Calculated properties

We ran r²SCAN on AgMg2InS4 (I-42m) (at 300 K) and found that its lattice thermal conductivity within one 100 nm grain (a) is 2.4 W/(m K), its lattice thermal conductivity within one 100 nm grain (b) is 2.4 W/(m K) and its lattice thermal conductivity within one 100 nm grain (c) is 1.3 W/(m K). We ran r2SCAN+U and HSE06 on Li2MnP4O12 (Pnma) and found that its strongest infrared line is 924 cm-1, its strongest infrared line's intensity is 2273 km/mol, its total infrared intensity is 13267 km/mol and its highest polar longitudinal frequency is 1344 cm-1. When YNbO4 (P2/c) is calculated with r²SCAN, the mean phonon frequency (Y) is 186 cm-1, the mean phonon frequency (Nb) is 263 cm-1 and the mean phonon frequency (O) is 443 cm-1. When alpha-Ag3VO4 is calculated with r²SCAN (remark: has imaginary modes), the most imaginary phonon frequency is -17 cm-1, the highest phonon frequency is 827 cm-1 and the highest longitudinal phonon frequency at gamma is 827 cm-1.